Simulation summary

[GGA-PBEsol] non-polar orthorhombic (Pbcn) HfO2 with Al on 6.25% of the cation sites and compensating vacancies on 1.56% of the O sites, with the dopants filling adjacent cation planes in turn, normal to the polar phase's b axis, Hf30Al2O63 supercell, zero stress (remark: not checked against measurements): calculated band-gap energy (counting any defect levels) = 4.01 eV
[HSE06 on r²SCAN+rVV10 geometries] wurtzite Ga0.75Sc0.25N doped with 16.7% Gd on the cation sites, zero external stress, single Ga28Sc12Gd8N48 SQS cell, lowest-lying free (unconstrained) switching path found, 48-f.u. cell (remark: 4f levels left out): calculated band-gap energy (at the transition state) = 3.02 eV
[HSE06 on r²SCAN+rVV10 geometries] Ti-substituted Pbca HfO2 (antipolar orthorhombic), Ti/(all cations) = 6.25%, +3% biaxial strain relative to the polar phase's (001) plane, lowest-energy orientation for this phase, one Hf30Ti2O64 SQS cell (remark: not checked against measurements): calculated band-gap energy (counting any defect levels) = 4.51 eV
[LDA] Co-doped antipolar orthorhombic Pbca Hf0.5Zr0.5O2 with 6.25% Co on the cation sites and 3.12% charge-compensating O vacancies on the O sites, zero stress, one Hf15Zr15Co2O62 special quasirandom structure (SQS) (remark: not checked against measurements): calculated band-gap energy (counting any defect levels) = 0.44 eV
[HSE06 on r²SCAN+rVV10 geometries] Pca2₁ ZrO2 with Gd on 12.5% and Nb on 12.5% of the cation sites, stress-free, one Zr24Gd4Nb4O64 SQS, homogeneous ferroelectric reversal along the tetragonal-mediated path (remark: 4f levels left out): calculated band-gap energy (at the transition state) = 4.74 eV
[HSE06 on r²SCAN+rVV10 geometries] tetragonal P42/nmc HfO2 co-doped with Y on 12.5% of cation sites and F on 6.25% of anion sites, zero stress, one Hf28Y4O60F4 special quasirandom structure (SQS) (remark: not checked against measurements; the tetragonal cell is distorted, and is tetragonal only on average): calculated band-gap energy (counting any defect levels) = 6.19 eV
[HSE06 on r²SCAN+rVV10 geometries] Pca2₁ ZrO2 with Ga on 3.12% and Nb on 3.12% of the cation sites, zero stress, one Zr30GaNbO64 special quasirandom structure (SQS) (remark: not checked against measurements): calculated band-gap energy (counting any defect levels) = 4.64 eV
[HSE06 on r²SCAN+rVV10 geometries] tetragonal P42/nmc phase of HfO2 with Sn on 3.12% of the cation sublattice and charge-uncompensated vacancies on 3.12% of the O sublattice, zero stress, one Hf31SnO62 special quasirandom structure (SQS) (remark: not checked against measurements): calculated band-gap energy (counting any defect levels) = 2.62 eV
[HSE06 on r²SCAN+rVV10 geometries] layered hexagonal Al0.67Sc0.33N doped with 16.7 cat% La, held flat, pinned to the wurtzite polymorph's (0001) surface mesh, biaxial in-plane strain of +1%, cation disorder from a single Al24Sc16La8N48 SQS (remark: this method missed its lab check): calculated band-gap energy (counting any defect levels) = 2.11 eV
[LDA] superlattice built from repeated rutile TiO2/ZrO2 (001) bilayers, 1 and 1 cation planes in turn, stress-free, space group Cmc21 (remark: not checked against measurements): calculated band-gap energy = 2.54 eV
[HSE06 on r²SCAN+rVV10 geometries] 180° wall between polar domains on the (31-40) plane of wurtzite SiC, IDB* structure, kink-kink separation 3.5 cells, kink-mediated wall motion using the existing kinks, ε_biax = -4% (⊥ polar axis) (remark: not checked against measurements; small changes of the gap are unreliable): calculated band-gap energy (of a single domain, on the supercell's k-mesh) = 2.69 eV, calculated band-gap energy (with the walls, on the supercell's k-mesh) = 2.85 eV, valence band edge relative to the single-domain value = -0.05 eV, conduction band edge energy referenced to the single-domain conduction band edge = 0.11 eV
[HSE06 on r²SCAN+rVV10 geometries] rock salt GaN with Zn on 8.33% of the cation sites and Zr on 8.33% of the cation sites, stress-free, one quasi-random Ga40Zn4Zr4N48 cell (remark: this method missed its lab check): calculated band-gap energy (counting any defect levels) = 2.13 eV
[r²SCAN+rVV10] antipolar orthorhombic (Pbca) Hf0.5Zr0.5O2 with Yb on 18.8% of the cation sites and compensating vacancies on 4.69% of the O sites, stress-free, one quasi-random Hf13Zr13Yb6O61 cell (remark: not checked against measurements; a more distorted form of the stress-free antipolar phase is lower; 4f levels left out): calculated band-gap energy (counting any defect levels) = 4.18 eV
[HSE06 on r²SCAN+rVV10 geometries] Bi-doped antipolar orthorhombic Pbca ZrO2 with 12.5% Bi on the cation sites and 3.12% charge-compensating O vacancies on the O sites, zero stress, one Zr28Bi4O62 special quasirandom structure (SQS) (remark: not checked against measurements): calculated band-gap energy (counting any defect levels) = 3.64 eV
[HSE06 on r²SCAN+rVV10 geometries] polar orthorhombic (Pca21) ZrO2 with Y on 6.25% of the cation sites and compensating vacancies on 1.56% of the O sites, clamped to the polar phase's (001) plane at 0% biaxial strain, in its own lowest orientation, one quasi-random Zr30Y2O63 cell (remark: not checked against measurements): calculated band-gap energy (counting any defect levels) = 4.84 eV
[HSE06 on r²SCAN+rVV10 geometries] rutile cell of 8 TiO2 formula units in which 2 Ga and 2 Sb occupy Ti sites, lowest arrangement found, stress-free, space group Cmmm (remark: not checked against measurements): calculated band-gap energy = 3.29 eV